Computed values

Q: What does PBE0-D3(BJ)//ωB97X-D3(BJ) give for the gas-phase dissociative electron attachment e⁻ + TaF5(NMe3) → TaF4(NMe3)⁻ (as loosely held pieces) + F (remark: not checked against measurements)?
A: The thermodynamic threshold energy at 0 K is 5.30 eV.

Task: estimate the PBE0-D3(BJ)//ωB97X-D3(BJ) result for gaseous OAc (name: the neutral radical of the acetato ligand) (remark: not checked against measurements).
Answer: first vertical ionization energy 11.11 eV, adiabatic ionisation energy to the rearranged cation 7.88 eV, VEA 2.36 eV and vertical detachment energy of the anion 3.49 eV

Q: What does r2SCAN with semicore states give for an O atom (bonded to 2 In and 1 Zn at 1.84 to 2.05 Å) in amorphous InGaZnO4 of low density (4.75 g/cm³) (defect-free, quenched sample 1) (remark: such values missed their lab check; a learned potential made the glass)?
A: The ¹⁷O quadrupole coupling C_Q (eQV_zz/h) is 4.08 MHz.

Q: What does PBEsol ΔSCF on r2SCAN+rVV10 geometries give for a surface Ir atom (bonded to O and 9 Ir, and to B of the adsorbate; 1.1 Å below the adsorbate-free surface's top heavy atom) beside intact adsorbed BH3 on Ir(111)-(2×2) with 0.25 ML of O in fcc sites (adsorbate coverage of 0.98 per nm²) (remark: its lab check passed, but had no case like this; at best metastable, as a reacted form is lower)?
A: The Ir 4f7/2 XPS peak position on a Fermi-referenced binding-energy scale calibrated with one measured line is 60.86 eV and the Ir 4f7/2 core-level shift with respect to the substrate line is 0.05 eV.

Task: estimate the DFT-r2SCAN result for an O atom (bonded to 2 Ga and 1 Zn; 3.81 Å from the defect) at interstitial H (charge -1; as H on metal; nearest metals Zn at 1.7 Å, Zn at 1.7 Å, In at 2.7 Å, In at 3.2 Å and Zn at 3.4 Å) in amorphous 2:1:2 indium-gallium-zinc oxide (remark: such values missed their lab check; a learned potential made the glass; usually not the lowest form at this charge).
Answer: ¹⁷O quadrupole coupling C_Q (eQV_zz/h) -4.91 MHz and EFG tensor asymmetry 0.64

Task: estimate the harmonic transition-state theory on r2SCAN+rVV10//rev-vdW-DF2 result for CHCCHCCCHCO* → CHCCHCCCH* + CO* on Ru(10-11) (remark: the same calculation in rev-vdW-DF2 missed its lab check on barriers).
Answer: log₁₀ of the forward rate constant kf (s⁻¹) at 200 °C 0.9, log₁₀ of the forward rate constant kf (s⁻¹) at 300 °C 3.1, log₁₀ of the forward rate constant kf (s⁻¹) at 400 °C 4.6 and log10 kb (s⁻¹ per site, unit coverages) at 300 °C -1.1

Task: estimate the transition-state theory on ωB97M-V//r2SCAN+rVV10 result for the reaction SiHCl(g) → SiHCl* (addition to dangling bonds; the Si atom bridges the two sites) at two neighbouring atoms of a step's edge (bare C and bare C) on H-covered 4H-SiC(0001) with bilayer steps, apart from the reacting sites (2.62 nm² slab cell) (remark: r2SCAN+rVV10 missed its lab check on barriers; a spin crossing wasn't calculated).
Answer: log10 k (s⁻¹) for barrier crossing from the adsorbed state, 1100 °C 12.3, log10 k (s⁻¹) for barrier crossing from the adsorbed state, 1350 °C 12.3 and log10 k (s⁻¹) for barrier crossing from the adsorbed state, 1600 °C 12.4

Task: estimate the r2SCAN-D4//ωB97X-D3(BJ) result for the gas-phase dissociative electron attachment e⁻ + Mo(OMe) → Mo⁻ + OCH3 (remark: not checked against measurements).
Answer: thermodynamic threshold energy at 0 K 2.60 eV

Task: estimate the rev-vdW-DF2//r2SCAN+rVV10 result for MoCl5 adsorbed on a full inhibitor layer of butanethiol (bound by BuSH + OH* → C4H9S* + H2O; 3.1 per nm²) on amorphous Ta2O5 with 4.7×10¹⁴ OH/cm² (lateral cell area: 1.27 nm²) (remark: not checked against measurements; one patch of a glass that a learned potential made; other bonds change too; the slab has a lower form).
Answer: molecular adsorption energy (negative if bound) -1.25 eV

Task: estimate the r2SCAN-D4/SMD//B3LYP-D4 result for the aqueous reaction Si(NHSiH3)(NH2)2-NH2 + HF + H3O⁺ (Si–N cleavage, silicon nitride cluster model) (1 M pre-complexed etchant, +3 explicit H2O, associative route) (remark: this method missed its lab check).
Answer: Gibbs free energy of TS4 (Si–F bond formation) relative to the separated reactants at 25 °C -74.8 kJ mol⁻¹, Gibbs free energy change from the separated reactants to the fourth intermediate (an adduct) at 25 °C -158.3 kJ mol⁻¹, free-energy difference at 25 °C (fifth transition state, with Si–N cleavage, minus separated reactants) -124.9 kJ mol⁻¹ and ΔG of the product complex vs. separated reactants (25 °C) -156.9 kJ mol⁻¹

Task: estimate the PBE0-D3(BJ)/SMD//B3LYP-D4 with no outer waters result for the aqueous conversion of [La(OH)(H2O)7]²⁺ (dodecahedral, singlet) to [La(OH)(H2O)5]²⁺ (octahedral, singlet) (atom balance closed with H2O(liq)) (remark: not checked against measurements).
Answer: standard Gibbs energy difference (products − reactants) at 25 °C 5.2 kJ mol⁻¹

Q: What does transition-state theory on r2SCAN+rVV10 give for one He atom on free-standing pristine monolayer InSe (remark: not checked against measurements; rough, by a factor of ten or more; no tunnelling)?
A: The log10(k/s⁻¹) for crossing the permeation barrier, per pore, from the gas at 1 bar and 25 °C is -16.4, the log10 of the pre-exponential factor in s⁻¹ for permeation per pore from the gas at 1 bar and 25 °C is 6.1, the log10(k/s⁻¹) for crossing the permeation barrier, per pore, from the gas at 1 bar and 400 °C is -3.5 and the log10 of the pre-exponential factor in s⁻¹ for permeation per pore from the gas at 1 bar and 400 °C is 6.5.

Q: What does DFT-HSE06 give for Al on Si's site next to interstitial H in Si2N2O [Cmc21] (charge +1, spin 1/2, about C1 symmetry, nucleus: H with 1 N at 1.03 Å, part of the defect, 3.11 Å from the atom with the most spin)?
A: The weakest principal component of the ¹H hyperfine interaction is -2.04 MHz, the median-magnitude eigenvalue of A(¹H) is -2.22 MHz and the strongest principal component of the ¹H hyperfine interaction is 3.26 MHz.

Q: What does r2SCAN+rVV10 give for the reaction Si-N + CH3OH → Si-OCH3 + H-N of one molecule with one Si-N bond in amorphous SiCN:H with a hydrogen content of 39 at.% (simulation cell Si36N22C28H54) (at one 1.77 Å bond picked for a low transition state, with the attacked Si bonded to 2 N and 2 C, and the leaving N to 1 H and 2 Si at angles of 116° and 118° to the bond, at the transition state) (remark: the glass is a bond-switching model; the attacked bond doesn't fully break)?
A: The imaginary vibrational frequency with the remaining glass atoms frozen is 904 1/cm, the distance of the departing nitrogen atom from the attacked silicon atom is 1.92 Å, the internuclear distance r between the attacked silicon and the oxygen of the attacking molecule is 2.00 Å, the separation of the migrating hydrogen from the molecule-derived oxygen is 1.17 Å and the distance d(N–H) between the leaving and transferred atoms is 1.31 Å.

Task: estimate the optB88-vdW//rev-vdW-DF2 result for Al(C2H5)3F* + TiF3* -> Al(C2H5)2F* + Ti(C2H5)F3* on Al-terminated Al3Ti (110) (remark: this method puts whole depositions too far uphill).
Answer: ΔE of reaction with adsorbates at infinite separation -0.69 eV

Q: What does DFT-r2SCAN give for the metal-to-metal interface of bcc Mo(110) with an interfacial H dose of 7.1 × 10¹⁴ at/cm² (stack given from the bottom upwards, close-packed rows aligned) (remark: an idealized interface)?
A: The electrons lost per unit area by the H (Bader analysis, negative if gained) is -3.9 e/nm².

Task: estimate the transition-state theory on HSE06-D3(BJ)//r2SCAN+rVV10 result for dimethylbis(methylcyclopentadienyl)hafnium adsorbed on a full inhibitor layer of acetic acid (bound by AcOH + OH* → C2H3O2* + H2O; 3.4 per nm²), less one molecule per cell, on amorphous SiO2 with 4.1×10¹⁴ OH/cm² (lateral cell area: 1.45 nm²) (remark: not checked against measurements; one patch of a glass that a learned potential made; the slab has a lower form; with estimated vibrations).
Answer: Arrhenius activation energy for molecular desorption (250 °C) 0.74 eV, log10 k_des (k_des in s⁻¹) for desorption of the intact molecule at 150 °C 9.5, log10 k_des (k_des in s⁻¹) for desorption of the intact molecule at 250 °C 11.3 and log10 k_des (k_des in s⁻¹) for desorption of the intact molecule at 350 °C 12.4

Task: estimate the rev-vdW-DF2 result for orthorhombic cobalt boride (Co5B16) [Pmma, orthorhombic] (remark: not checked against measurements).
Answer: formation enthalpy at 298 K including harmonic vibrational contributions -0.173 eV atom⁻¹

Task: estimate the ωB97M-V//ωB97X-D3(BJ) result for the gas-phase dissociation HfCl4(NHMe2)⁺ (in loosely held pieces) → HfCl4⁺ + HNMe2 (remark: not checked against measurements).
Answer: energy of dissociation at 0 K 3.60 eV

Task: estimate the ωB97M(2)//PBE0-D3(BJ) result for the gas-phase reaction BCl3(C2H4) → BCl3 + C2H4 (remark: this method missed its lab check; a ligand is only loosely held).
Answer: bond dissociation enthalpy (BDE) at 298 K 6.0 kJ mol⁻¹

Task: estimate the ωB97X-D3(BJ) result for gaseous Zr(NH2)2 (name: diamidozirconium) (remark: a ground state's spin is unsure).
Answer: zero-point energy 1.309 eV, lowest harmonic vibrational frequency 130 1/cm and largest harmonic wavenumber 3646 1/cm

Q: What does optB88-vdW//rev-vdW-DF2 give for the reaction cyclo[C(CH2CH3)CH2CH2CHCH]* → EtCpH* + H* on Co/Si-terminated CoSi2(110) (EtCpH: 1-ethylcyclopentadiene) (remark: the same calculation in rev-vdW-DF2 missed its lab check)?
A: The forward barrier Ea,fwd, referenced to the adsorbed reactant is 0.83 eV.

Task: estimate the LAK on r2SCAN geometries result for an O atom (bonded to 1 Ga and 2 Zn; 2.00 Å from the defect) at interstitial H (charge +1; as a hydroxyl; nearest metals Ga at 2.5 Å, In at 2.6 Å, Zn at 2.7 Å, Ga at 2.9 Å and Ga at 3.3 Å) in amorphous 1:3:2 indium-gallium-zinc oxide (remark: such values missed their lab check; a learned potential made the glass).
Answer: ¹⁷O quadrupole coupling C_Q (eQV_zz/h) 3.03 MHz

Q: What does HSE06 on r2SCAN geometries give for an O atom (bonded to 4 Zn; 3.85 Å from the defect) at interstitial H (charge +1; as a hydroxyl; nearest metals Ga at 2.3 Å, Zn at 2.5 Å, In at 2.6 Å, In at 2.9 Å and Ga at 2.9 Å) in amorphous 1:3:6 indium-gallium-zinc oxide (remark: such values missed their lab check; a learned potential made the glass)?
A: The ¹⁷O quadrupole coupling C_Q (eQV_zz/h) is -1.55 MHz.

Task: estimate the PBE0-D3(BJ)//ωB97X-D3(BJ) result for electron-impact ion-pair formation from gas-phase GeH2Br2 giving GeH2Br⁺ and Br⁻ (remark: not checked against measurements).
Answer: thermodynamic threshold energy at 0 K 8.05 eV

Q: What does DFT (LDA) give for (In, Mo) co-doped anatase TiO2 (2 In_Ti + 1 Mo_Ti in 8 f.u.) (lowest-energy configuration found, zero stress) (remark: the same calculation in r2SCAN+rVV10 missed its lab check; these methods wrongly put other TiO2 phases below rutile)?
A: The energy with the rutile phase taken as zero is 26.3 meV per formula unit.

Task: estimate the r2SCAN+rVV10 result for the band of the Ge-Cl stretch of Cl bonded to Ge (mixed with the motion of the slab's own bonds; 9 modes per cell) on Cl–Ge(111) (one Ge–Cl bond per surface Ge) (lateral cell size 1.2 nm²).
Answer: intensity-weighted ⟨ν̃_harm⟩ 434 1/cm

Q: What does r2SCAN with HSE06 band edges + a polaron self-interaction correction give for an Y-on-Al substitution (Y(Al)) in monoclinic ordered Ga0.125Al0.875N [Cm, monoclinic] (ordered alloy, substitution at a 2a site surrounded by 4 nitrogen atoms on average 1.90 Å away, grown to best favour this substitution, with yttrium and aluminum chemical potentials of -2.62 and -1.96 eV referenced to the pure elements) (remark: not converged with the cell's size; not checked against measurements)?
A: The defect formation energy of the +1 charge state for EF at the valence band edge is 1.70 eV.

Q: What does r2SCAN+rVV10 give for polar Pca2₁ ZrO2 with cation-site fractions of 6.25% Y and 6.25% Nb ((001) thin film, in-plane biaxial strain -2%, one Zr28Y2Nb2O64 quasirandom supercell, homogeneous ferroelectric switching along the polar/spacer layer-exchange path) (remark: this method missed its lab check; real films switch at far lower fields)?
A: The homogeneous-switching coercive field from the path's steepest slope, forward is 9.5 MV/cm and the intrinsic switching field from the maximum slope of the energy path, backward is 10.4 MV/cm.

Q: What does TASK on r2SCAN+rVV10 geometries give for a polar Pca2_1 ZrO2(001) slab between the B faces of two ZrB2(0001) electrodes shorted together (sharp-interface monodomain model, 8 cation planes, ZrB2 (AlB2 prototype) strained to the film's in-plane cell, cubic fluorite reference for P) (remark: the same calculation in HSE06 missed its lab check)?
A: The electron barrier height for polarization directed away from the interface is 2.03 eV, the n-type SBH (polarization into the interface) is 2.22 eV, the Schottky barrier for holes ΦBp (P away from the contact) is 3.13 eV and the hole Schottky barrier height with polarization pointing toward the interface is 2.95 eV.

Task: estimate the DFT-r2SCAN result for a Ga atom (neighbours O at 1.82, 1.82 and 1.91 Å; nearest metal Ga at 3.13 Å; 1.73 Å from the defect) with the most spin in its sphere at an O vacancy (charge +1; the missing O was bonded to 3 Ga; nearest metals Ga at 1.7 Å, Ga at 2.0 Å, Ga at 2.1 Å, Ga at 2.8 Å and Ga at 3.4 Å) in amorphous 1:4:1 indium-gallium-zinc oxide (remark: a learned potential made the glass; this form is never the stable one in HSE06).
Answer: s-like net spin within the atom's PAW radius 0.104 electrons, p contribution to the atom's net spin in its projector augmented-wave (PAW) sphere 0.117 electrons and d-orbital spin population in the atom's PAW sphere 0.006 electrons

Q: What does HSE06 ΔSCF on r2SCAN geometries give for an In atom (with a share of the trapped electrons; neighbours O at 2.08, 2.26, 2.32 and 2.40 Å; nearest metal Zn at 2.64 Å; 3.47 Å from the defect) at interstitial H (charge -1; as a hydroxyl; nearest metals Zn at 2.3 Å, Zn at 2.4 Å, In at 2.5 Å, Ga at 2.6 Å and Ga at 2.8 Å) in amorphous In-Ga-Zn oxide (In:Ga:Zn = 1:1:2) (remark: not checked against measurements; a learned potential made the glass; it may ionize in a larger cell; metals trap two of the electrons, and in HSE06 such forms are almost never as stable as charge +1; without the cell's charged background, about 0.2 eV higher per unit of positive charge)?
A: The In 3d core-level binding energy shift relative to the In average in the defect-free film is -0.99 eV.